First-principles data

At the r2SCAN meta-GGA level, N$_3$Sc$_4$Sn (P6$_3$/mmc) shows a N(E$_F$) including spin-orbit coupling of 0.17 per eV per atom.

According to r2SCAN meta-GGA, Sc2HfTaC4 (P2/m) has a N(E$_F$) including spin-orbit coupling of 0.31 per eV per atom and a cohesive energy per atom with spin-orbit coupling (SOC) of 7.29 eV per atom.

At the r2SCAN meta-GGA level, In$_2$Mg$_5$Sn (Immm) shows a N(E$_F$) including spin-orbit coupling of 0.36 per eV per atom.

At the r2SCAN meta-GGA level, GaNiPtSc (P$\bar{3}$m1) shows a N(E$_F$) including spin-orbit coupling of 0.54 per eV per atom.

At the r2SCAN meta-GGA level, In$_2$PdPt$_9$ (P4/mmm) shows a N(E$_F$) including spin-orbit coupling of 0.93 per eV per atom.

At the r2SCAN meta-GGA level, AsBiPd (P2$_1$3) shows a N(E$_F$) including spin-orbit coupling of 0.32 per eV per atom.

At the r2SCAN meta-GGA level, Ag$_2$BPt$_2$ (P4/mbm) shows a N(E$_F$) including spin-orbit coupling of 0.14 per eV per atom.

At the r2SCAN meta-GGA level, CoPW (P$\bar{6}$2m) shows a N(E$_F$) including spin-orbit coupling of 0.65 per eV per atom and a cohesive energy per atom with spin-orbit coupling (SOC) of 5.55 eV per atom.